SrMn2Al9 (space group P6/mmm) was studied in DFT (PBE), where its computed band gap on the k-point mesh, which may exceed the true gap (0 if below 0.1 eV) equals 0.00 eV.
Within DFT (r2SCAN), Ti4Pd3Au (space group Pm) is found to have an average nearest-neighbor distance at the 7-coordinate Ti site of 2.756 angstrom.
Within hybrid DFT (HSE06), NbCu2CoAl2 (space group Pmma) is found to have an average volume per atom of 13.1 A^3/atom.
WC2 (space group R-3m) was studied in HSE03, where its average volume per atom equals 8.4 A^3/atom.
Pu2O2Te (space group P-3m1) was studied in DFT (PBEsol) (remark: without LO-TO splitting), where its highest Γ-point phonon frequency equals 389 cm^-1.
Within DFT-LDA, TiAl2 (space group Cmmm) is found to have a computed band-gap energy of 0.00 eV.
YCuSnS3 (space group P2_1/m) was studied in PET-OMAD-S (machine-learned potential) (remark: without LO-TO splitting), where its highest Γ-point phonon frequency equals 298 cm^-1.
YAuZn4 (space group F-43m) was studied in DFT (r2SCAN), where its mass density equals 8.926 g/cc, its mean NN distance equals 2.771 angstrom, its unit cell dimension a equals 7.413 angstrom and its average nearest-neighbor distance at the 16-coordinate Au site equals 3.107 angstrom.